NiV2Te5 in Cmcm by r2SCAN+rVV10 -> sizes of spin moments (with spin-orbit coupling, V) 1.45 μB
monoclinic Br8 K2 Tl1 U1 in P2/m by r2SCAN+U -> sizes of spin moments (with spin-orbit coupling, Tl) 0.19 μB, sizes of spin moments (with spin-orbit coupling, U) 1.81 μB
CoPt4Zn in P4/mmm by r2SCAN -> sizes of spin moments (with spin-orbit coupling, Co) 2.23 μB, net spin moment (with spin-orbit coupling) 2.72 μB per formula unit
monoclinic Ac1 Ir1 Li1 O5 in C2/c by r2SCAN -> sizes of spin moments (with spin-orbit coupling, Ir) 0.95 μB
rhombohedral Nb1 O12 P3 Ta1 in R3c by r2SCAN -> sizes of spin moments (with spin-orbit coupling, Nb) 0.47 μB, net spin moment (with spin-orbit coupling) 0.99 μB per formula unit
orthorhombic Pa2 Rb2 Te5 in Cmce by r2SCAN+rVV10 -> sizes of spin moments (with spin-orbit coupling, Pa) 0.88 μB, net spin moment (with spin-orbit coupling) 1.86 μB per formula unit
Rb2WBr4Cl2 in C2/m by r2SCAN+U+rVV10 -> sizes of spin moments (with spin-orbit coupling, W) 1.22 μB
U2PtCu3Si4 in P-4m2 by r2SCAN -> sizes of spin moments (with spin-orbit coupling, U) 2.17 μB
tetragonal Fe1 Ir6 Ru1 in P4/mmm by r2SCAN -> sizes of spin moments (with spin-orbit coupling, Fe) 3.28 μB
rhombohedral Cs2 O12 Pa3 Pt1 in R$\bar{3}$m by r2SCAN -> sizes of spin moments (with spin-orbit coupling, Pt) 0.67 μB
orthorhombic Cs3 S4 U1 in Cmmm by r2SCAN+rVV10 -> sizes of spin moments (with spin-orbit coupling, U) 1.07 μB
RaCm2F8 in C2/m by r2SCAN -> sizes of spin moments (with spin-orbit coupling, Cm) 6.26 μB
CsKNpCl6 in P-31c by r2SCAN+U -> sizes of spin moments (with spin-orbit coupling, Np) 2.73 μB, net spin moment (with spin-orbit coupling) 2.87 μB per formula unit
rhombohedral Br8 K3 Tl3 V1 in R$\bar{3}$m by r2SCAN+U+rVV10 -> sizes of spin moments (with spin-orbit coupling, V) 2.63 μB, net spin moment (with spin-orbit coupling) 3.00 μB per formula unit
orthorhombic perovskite strontium plutonate by r2SCAN+U -> sizes of spin moments (with spin-orbit coupling, Pu) 3.41 μB, net spin moment (with spin-orbit coupling) 3.85 μB per formula unit
LiPaNpO6 in P-31c by r2SCAN -> sizes of spin moments (with spin-orbit coupling, Np) 0.95 μB